Compound; Space group; System; Method; Remark; Result
Fe3ZnAl4; P4/mmm; neutral Zn-on-Fe antisite defect (ZnFe) (site 2 of 3), 32-atom supercell; GGA-PBEsol; -; "density of states within about 0.4 eV of the Fermi level 0.613 states/eV per atom; spin polarisation near the Fermi level -3.58 %; net spin moment of the cell 0.968 μB; largest spin moment on one atom 0.727 μB"
TaNbC2; R3m; O substituting for C (site 2 of 8), 12.5% O; BLYP; -; density of states within about 0.4 eV of the Fermi level 0.371 states/eV per atom
Cr3Si-type trimolybdenum silicide; -; -; r²SCAN+SOC; -; density of states within about 0.4 eV of the Fermi level 0.468 states/eV per atom
SrNb6Sn6; P6/mmm; neutral Nb vacancy (VNb), 26-atom supercell; r²SCAN-L; -; density of states within about 0.4 eV of the Fermi level 0.704 states/eV per atom
La3BiSe2; P-3m1; -; OFR2; -; density of states within about 0.4 eV of the Fermi level 0.533 states/eV per atom
Ti2AlC MAX phase; P63/mmc; Se substituting for C, 1 in 8; r²SCAN; -; density of states within about 0.4 eV of the Fermi level 0.426 states/eV per atom
khatyrkite (Al2Cu); -; -; DFT-LDA; -; density of states within about 0.4 eV of the Fermi level 0.346 states/eV per atom
Zr2TiN2; C2/m; -; DFT-LDA; -; density of states within about 0.4 eV of the Fermi level 0.464 states/eV per atom
ThPtAl; P31m; -; MS-PBEl; -; density of states within about 0.4 eV of the Fermi level 0.511 states/eV per atom
Ti2VMo5; I4/mmm; -; r²SCAN; -; density of states within about 0.4 eV of the Fermi level 1.022 states/eV per atom
NiAgCu2; P4/mmm; neutral Cu vacancy (VCu), 32-atom supercell; MS0; -; density of states within about 0.4 eV of the Fermi level 0.762 states/eV per atom
Co4GaSe8; I-4m2; -; HSE03; -; density of states within about 0.4 eV of the Fermi level 0.338 states/eV per atom
Ta4AlGe; P4/mcc; substitutional Ti on the Ta site (TiTa), on 1 of 16 sublattice sites; r²SCAN; -; density of states within about 0.4 eV of the Fermi level 0.561 states/eV per atom
Rh3Si; I4/mcm; -; MS-B86bl; -; density of states within about 0.4 eV of the Fermi level 0.779 states/eV per atom
D03-ordered triiron aluminide; -; substitutional Cd on the Fe site (CdFe) (next to 8 Fe), on 1 of 24 sublattice sites; GGA-PBEsol; -; "density of states within about 0.4 eV of the Fermi level 0.999 states/eV per atom; spin polarisation near the Fermi level -29.67 %; largest spin moment on one atom 2.414 μB"
AuAg8In3; P3m1; -; r²SCAN+rVV10; doubtful; density of states within about 0.4 eV of the Fermi level 0.234 states/eV per atom
Ca2Cu4PtGe3; P-4m2; -; r²SCAN; -; density of states within about 0.4 eV of the Fermi level 0.367 states/eV per atom
CrIr3; Pm-3m; substitutional In on the Cr site (InCr), on 1 of 8 sublattice sites; GGA-PBEsol; -; "density of states within about 0.4 eV of the Fermi level 0.766 states/eV per atom; spin polarisation near the Fermi level 27.88 %; net spin moment of the cell 6.483 μB; largest spin moment on one atom 1.655 μB"
VTaNbC3; P3m1; -; HSE; -; density of states within about 0.4 eV of the Fermi level 0.328 states/eV per atom
Zr3AuN; Pm-3m; -; vdW-DF-C09; -; density of states within about 0.4 eV of the Fermi level 0.692 states/eV per atom
Ca2AuZn4Si3; P-4m2; substitutional Hf on the Ca site (HfCa), on 1 of 8 sublattice sites; HSE; -; density of states within about 0.4 eV of the Fermi level 0.212 states/eV per atom
ordered Hf0.6Zr0.4C; I4/mmm; neutral H interstitial defect (H_i), 50-atom supercell; r²SCAN; -; density of states within about 0.4 eV of the Fermi level 0.131 states/eV per atom
ZrPd2Cu; Pmmn; substitutional Ti on the Zr site (TiZr), on 1 of 8 sublattice sites; r²SCAN+SOC; -; density of states within about 0.4 eV of the Fermi level 0.425 states/eV per atom
NbCoAl; Amm2; neutral Nb vacancy (VNb) (next to 7 Al, 5 Co and 4 Nb), 36-atom supercell; GGA-PBEsol; -; density of states within about 0.4 eV of the Fermi level 0.942 states/eV per atom